DD-PBE0 on HSE06 geometries run on 4H-SiC, silicon-site phosphorus next to interstitial fluorine, 4H polytype, charge +1, spin 1/2, on the quasi-cubic site of Si, about C1 symmetry, nucleus: Si with 4 C at 1.83 to 1.88 Å, 1.83 Å from the atom with the most spin (remark: this charge is never the stable one; the isotropic part lacks core polarization) finished: A_iso(²⁹Si) = 29.2 MHz, axial component b of the ²⁹Si hyperfine tensor (A∥ = a + 2b) = 0.57 MHz
r2SCAN on HSE06 geometries run on diamond cubic Si (Fd-3m), substitutional tin impurity next to a substitutional tellurium impurity, charge +1, spin 1/2, about C3v symmetry, nucleus: Si with 3 Si at 2.33 to 2.34 Å and 1 Te at 2.63 Å, with the most spin, mean of 3 alike (remark: probably depends on the cell's size; the isotropic part lacks core polarization) finished: A_iso(²⁹Si) = -20.3 MHz, axial component b of the ²⁹Si hyperfine tensor (A∥ = a + 2b) = -10.9 MHz